Simulation summary

formula  space group  system  theory  result
wurtzite AlN  P63mc  Hf on Al's site next to Y on Al's site, charge -1, spin 1, about Cs symmetry  HSE06  N↑ − N↓ summed over all Al atoms 0.44 electrons; N↑ − N↓ summed over all Hf atoms 0.66 electrons; N↑ − N↓ summed over all N atoms 0.54 electrons; N↑ − N↓ summed over all Y atoms 0.36 electrons
sapphire (Al2O3)  -  interstitial nickel, q = +1, S = 1/2, approximately Ci symmetry  r2SCAN on HSE06 geometries  N↑ − N↓ summed over all Al atoms -0.01 electrons; N↑ − N↓ summed over all Ni atoms 0.88 electrons; N↑ − N↓ summed over all O atoms 0.13 electrons